Sn7Sb2Te2(01-15) (R-3m, rhombohedral); DFT-PBEsol; surface energy per unit area 0.5 J/m²
La3AgIn2Te8 (I-42d); DFT-HSE06; computed band gap 1.9 eV